First-principles data

compound, case, method, remark, result
surface-chlorinated monoclinic HfO2(-111) (Cl coverage: 9.2 atoms/nm²), "ligand transfer Cl* + HBr → Br* + HCl, which hands Br to a top Hf atom (originally bonded to 4 O and 3 Cl), 1.31 nm² cell", RPBE//r2SCAN+rVV10, not checked against measurements; a far lower form of the product probably exists; includes the strain of a crowded layer, "reaction energy ΔE = E(separated products) − E(separated reactants) 0.11 eV; reaction energy before product desorption, relative to the separated reactants 0.14 eV; E_des of the gaseous product -0.03 eV"
conversion of the ring species cyclo[CH2CH2CH2CH2CH2]* to cyclo[CH2CH2CH2CH2CH]* with release of H* onto Ir(100), -, r2SCAN+rVV10//rev-vdW-DF2, not checked against measurements, "energy change of the surface reaction, each species adsorbed on its own -0.58 eV"
"scission of a ring bond in cyclo[CCCHCHCH]*, yielding CCHCHCHC*, on Rh(100)", -, RPBE//rev-vdW-DF2, not checked against measurements, "energy change of the surface reaction, each species adsorbed on its own -0.59 eV"
Al0.5Ga0.5N(0001) that is otherwise H-covered, "reaction NH2* + H* → NH3(g) (recombinative desorption) at two neighbouring top atoms (Ga-NH2 and Ga-H), H on three top atoms in four, 1.02 nm² cell", rev-vdW-DF2//r2SCAN+rVV10, not checked against measurements; one random arrangement of the alloy; the initial surface has a lower form; the surface rearranged as it relaxed, "reaction energy ΔE with the products at infinite separation 2.85 eV; reaction energy to the adsorbed products, before desorption 0.99 eV"
splitting of adsorbed CH3CH2CH2C into adsorbed CH3CH2CHC and one hydrogen adatom on the silicon-terminated (210) face of HfSi (axis lengths b < c < a), -, optB88-vdW//rev-vdW-DF2, not checked against measurements, "energy change of the surface reaction, each species adsorbed on its own 0.15 eV"
reaction Co(tmeda)Cl* + Al(C2H5)3Cl* → Co(tmeda)(C2H5)Cl* + Al(C2H5)2Cl* on Al/Co-terminated CoAl(110), tmeda: tetramethylethylenediamine, optB88-vdW//rev-vdW-DF2, this method puts whole depositions too far uphill; the program warned about an electronic state, "energy change of the surface reaction, each species adsorbed on its own 0.28 eV"
the reaction SiCl3F* → SiCl2F* + Cl* on Si-terminated ZrSi2(021) (axes c < a < b), -, optB88-vdW//rev-vdW-DF2, not checked against measurements, "energy change of the surface reaction, each species adsorbed on its own -1.50 eV"
amorphous HfAl2O5, "reaction Al-O + HCl → Al-Cl + H-O of one molecule with one Al-O bond, at one 1.85 Å bond picked as typical, with the attacked Al bonded to 4 O, and the leaving O to 3 Al at angles of 119° and 121° to the bond", rev-vdW-DF2 on r2SCAN+rVV10 geometries, the same calculation in r2SCAN+rVV10 missed its lab check on reaction energies; a learned potential made the glass; other bonds change too; the search is unsure in glasses with a metal; the molecule falls apart with no barrier; includes a lasting rearrangement of the glass, product-state energy with the free molecule plus empty glass as the zero of energy (negative = more stable) 2.10 eV